When a C substitutional on N paired with H in an interstitial position in zinc blende BN (charge -1, spin 1/2, about Cs symmetry, nucleus: B with 1 H at 1.39 Å, 2 N at 1.51 Å and 1 C at 1.52 Å, with the most spin) is calculated with HSE (remark: this charge is never the stable one), the nuclear quadrupole coupling constant of ¹¹B is -1.22 MHz, the ηQ is 0.02, the spin density integrated over the atom's Voronoi cell is 0.348 electrons, the s-orbital spin population in the atom's PAW sphere is 0.023 electrons and the Np↑ − Np↓ in the atom's PAW sphere is 0.274 electrons.